Q: What does r2SCAN meta-GGA give for CsCl-type NiAl(110) with 12.1 F/nm² at its interface with another CsCl-type NiAl(110) (listed from the bottom up, close-packed rows parallel) (remark: an idealized interface; a lower structure may exist)?
A: The net Bader charge per area of the F is -11.6 e/nm².

Task: estimate the r2SCAN meta-GGA result for CsCl-type RuSi(110) with 6.7 F/nm² at its interface with another CsCl-type RuSi(110) (listed from the bottom up, close-packed rows parallel) (remark: an idealized interface; a lower structure may exist).
Answer: net Bader charge per area of the F -5.9 e/nm²

Task: estimate the r2SCAN meta-GGA result for the contact between two (001) faces of C54-phase TiSi2 with 11.9 interfacial fluorine atoms per square nanometer (listed from the bottom up, close-packed rows parallel, with a the shortest axis and c the longest) (remark: an idealized interface; a lower structure may exist).
Answer: net Bader charge per area of the F -10.0 e/nm²

Q: What does r2SCAN meta-GGA give for the fcc Rh(111) / 7.1 F atoms per nm² / fcc Rh(111) junction (listed from the bottom up, close-packed rows parallel, the two leads aligned) (remark: an idealized interface)?
A: The net Bader charge per area of the F is -4.5 e/nm².

Q: What does r2SCAN meta-GGA give for the C49 ZrSi2(001)/F/C49 ZrSi2(001) junction with 7.3 F atoms/nm² (listed from the bottom up, close-packed rows parallel) (remark: an idealized interface; a lower structure may exist)?
A: The net Bader charge per area of the F is -5.9 e/nm².